{"compound": "intermetallic Fe3Co2Ni7", "space_group": "Amm2", "system": "+2% uniaxial strain along [001]", "method": "DFT-PBEsol", "net spin moment [μB per atom]": 1.30}
{"compound": "alpha-Ta", "method": "DFT-PBE", "density of states within about 0.2 eV of the Fermi energy [states/eV per atom]": 1.357, "mean Fermi velocity ⟨v_F⟩ [10⁵ m/s]": 5.847}
{"compound": "intermetallic CdZrBi2", "space_group": "R-3m", "method": "PET-OMat-S (machine-learned potential)", "volume [A^3/atom]": 28.7}
{"compound": "As", "system": "sheet", "method": "DFT-PBE", "electron affinity [eV]": 3.82}